Calculated properties

r2SCAN+rVV10 with HSE06 band edges run on vertical MoTeSe/zirconium disulfide heterostructure of monolayers finished: conduction band offset Ec(top layer) − Ec(bottom layer) = 0.748 eV
r2SCAN+rVV10 run on film of orthorhombic palladium monosilicide (011) on cubic barium oxide (100) finished: shortest nearest-neighbour distance across the interface = 1.65 Å, interfacial dipole energy = 3.24 eV
r2SCAN+rVV10 run on film of tetragonal bismuth oxychloride (001) on rhombohedral antimony triiodide (01-12) finished: W_sep = 0.218 J/m^2, shortest nearest-neighbour distance across the interface = 3.36 Å, interfacial dipole energy = 0.0108 eV
DFT-r2SCAN run on Sc2Sr3O6 [I4/mmm, no. 139] finished: calculated electronic band gap = 3.03 eV
r2SCAN+rVV10 with HSE06 band edges run on 4H-CdBr2(0001) [4H polytype]/trigonal InSiTe3(0001) interface finished: valence band offset Ev(film) − Ev(substrate) = -2.43 eV, conduction band offset Ec(film) − Ec(substrate) = 0.583 eV
r2SCAN+rVV10 run on film of cubic scandium nitride (100) on cubic sodium fluoride (100) finished: W_sep = 1.35 J/m^2, shortest nearest-neighbour distance across the interface = 2.36 Å, interfacial dipole energy = 2.03 eV
r2SCAN+rVV10 with HSE06 band edges run on P42/mnm ZnF2(110) on Pmc21 AlGaN2(010) [wurtzite (10-10)] finished: valence band offset Ev(film) − Ev(substrate) = -1.94 eV, conduction band offset Ec(film) − Ec(substrate) = -0.179 eV
r2SCAN+rVV10 run on film of tetragonal germanium dioxide (110) on cubic indium phosphide (110) finished: W_sep = 0.694 J/m^2, shortest nearest-neighbour distance across the interface = 1.70 Å, interfacial dipole energy = 1.70 eV
r2SCAN+rVV10 with HSE06 band edges run on cubic cadmium fluoride (111)/cubic MgSe2(110) interface, fit 2 finished: valence band offset Ev(film) − Ev(substrate) = -4.36 eV, conduction band offset Ec(film) − Ec(substrate) = -1.80 eV
HSE06+SOC run on InAs/In0.1875Al0.6875Ga0.125As0.375Sb0.625 on InP(001) finished: conduction band offset Ec(second layer) − Ec(first layer) = 1.18 eV, valence band offset Ev(first layer) − Ev(second layer) = -0.191 eV, calculated band gap of the first layer = 0.319 eV, calculated band gap of the second layer = 1.31 eV
r2SCAN+rVV10 with HSE06 band edges run on R-3 CaSnF6(01-12) on R-3m B6As(01-12) finished: valence band offset Ev(film) − Ev(substrate) = -4.86 eV, conduction band offset Ec(film) − Ec(substrate) = -0.285 eV
r2SCAN+rVV10 run on film of hexagonal titanium(0001) on hexagonal perovskite Ba5Nb4O15(0001) (remark: this method failed a lab check: work of separation) finished: W_sep = 2.24 J/m^2
r2SCAN with HSE06 band edges run on Sc3Si5 contact on zinc telluride (110) (remark: this method failed a lab check: a barrier's change between two contacts on one III–V crystal; this method failed a lab check: a barrier's change between two nitrides or other such compounds on Si or Ge) finished: φBn = 0.965 eV, φBp = 0.994 eV
r2SCAN+rVV10 run on Pm-3m FeCo(110) on Pnma LaLuO3(100) finished: shortest nearest-neighbour distance across the interface = 1.88 Å, interfacial dipole energy = 1.61 eV
r2SCAN+rVV10 with HSE06 band edges run on tetragonal boron arsenate (100)/tetragonal BaAl2Te4(100) interface finished: valence band offset Ev(film) − Ev(substrate) = -5.69 eV, conduction band offset Ec(film) − Ec(substrate) = -0.957 eV
r2SCAN+rVV10 run on Pm-3m TaIr3(110) on P4/mmm MnIr(112) finished: W_sep = 6.64 J/m^2, shortest nearest-neighbour distance across the interface = 2.68 Å, contact potential difference V_CPD = 0.418 eV
r2SCAN+rVV10 run on film of face-centered cubic aluminum(110) on low-BaSi2O5(100) finished: shortest nearest-neighbour distance across the interface = 1.85 Å, interfacial dipole energy = 3.57 eV
r2SCAN+rVV10 with HSE06 band edges run on trigonal silica(10-10)/4H silicon carbide (11-20) interface finished: valence band offset Ev(film) − Ev(substrate) = -2.97 eV, conduction band offset Ec(film) − Ec(substrate) = 1.75 eV
r2SCAN+rVV10 run on film of hexagonal lead iodide (0001) on rhombohedral indium monoselenide (0001) finished: W_sep = 0.168 J/m^2, shortest nearest-neighbour distance across the interface = 3.74 Å, interfacial dipole energy = -0.0597 eV
DFT-r2SCAN run on BiIn4Sb3O16 [P-1] finished: ρ_calc = 7.13 g/cc, E_compound − E_competing phases = 14 meV per atom, cohesive energy (E_coh) = 4.32 eV atom⁻¹
r2SCAN+rVV10 with HSE06 band edges run on tetragonal silver tetrafluoroaurate (101) contacted by face-centered cubic gold(100) (remark: this method failed a lab check: a barrier's change between two metals on one substrate) finished: φBn = 0.911 eV, φBp = 1.39 eV
r2SCAN+rVV10 run on film of monoclinic AlGa3N4(010) [wurtzite (11-20)] on cubic magnesium aluminate (111) finished: W_sep = 2.18 J/m^2, shortest nearest-neighbour distance across the interface = 1.79 Å, interfacial dipole energy = 2.14 eV
r2SCAN+rVV10 with HSE06 band edges run on hexagonal aluminum nitride (10-10) contacted by tetragonal tantalum arsenide (101) (remark: this method failed a lab check: a barrier's change between two metals on one substrate) finished: φBn = 2.45 eV, φBp = 3.19 eV
r2SCAN+rVV10 run on film of monoclinic indium tantalate (010) on monoclinic ditellurium pentoxide (001) finished: W_sep = 1.16 J/m^2, shortest nearest-neighbour distance across the interface = 2.09 Å, interfacial dipole energy = -0.378 eV